DFT results

At the HSEsol level, BaAg2As2 [I4/mmm] shows a net magnetization of 0.0 μ_B/atom. At the r2SCAN+rVV10 level, Mn2RhS4 [Imma] shows a net magnetization of 0.0 μ_B/atom. At the r²SCAN level, NaLi2AlH6 [P21] shows a net magnetization of 0.0 μ_B/atom. According to r²SCAN, CsFeCuAs2 [P4/nmm] has a net magnetization of 0.0 μ_B/atom.